{"compound": "rock-salt NbC", "space_group": "#225", "system": "magnesium at the niobium position (MgNb), substitution level 1/16", "method": "BEEF-vdW", "density of states within about 0.4 eV of the Fermi energy [states/eV per atom]": 0.367}
{"compound": "As4S3Te3", "space_group": "Cm", "method": "r2SCAN+D3(BJ)", "calculated VBM–CBM gap [eV]": 0.53}
{"compound": "MgLaZn", "space_group": "#157", "system": "nickel at the zinc position (NiZn) (next to 6 La and 3 Mg), substitution level 1/9", "method": "optB88-vdW", "density of states within about 0.4 eV of the Fermi energy [states/eV per atom]": 0.868}
{"compound": "In3Se2", "space_group": "C2/m", "method": "GGA-PBEsol", "a-axis lattice constant [Å]": 7.075, "b-axis length [Å]": 4.089, "lattice parameter c [Å]": 9.293, "ρ [g/cm3]": 6.421, "mean nearest-neighbour (NN) spacing [Å]": 2.865, "average nearest-neighbor distance around Se (CN = 6) [Å]": 2.929}
{"compound": "Ti4AuInC2", "space_group": "#187", "system": "aluminum at the indium position (AlIn), substitution level 1/4", "method": "HSE", "substitution energy [eV]": -0.13}
{"compound": "orthorhombic Ti3Sn(110) slab", "system": "slab thickness = 5.0 Å", "method": "r²SCAN", "calculated VBM–CBM gap [eV]": 0.00}
{"compound": "MnPd5", "space_group": "Amm2", "system": "neutral Pd vacancy (site 1 of 3), 36-atom cell, Pd-rich", "method": "SCAN+rVV10", "remark": "doubtful: it includes the strain energy of another functional's geometry", "defect formation energy [eV]": 1.09}
{"compound": "Sr2AuCu(010) slab", "space_group": "#11", "system": "slab thickness = 6.7 Å", "method": "HSEsol+SOC", "density of states within about 0.2 eV of the Fermi energy [states/eV per atom]": 0.426}